Simulation summary

- Zn2CdHgAs8 (C222): HSE (remark: doubtful: it includes the strain energy of another functional's geometry) ZnCdAs4–ZnHgAs4 mixing energy (F222 endmembers as reference) 0.033 meV atom⁻¹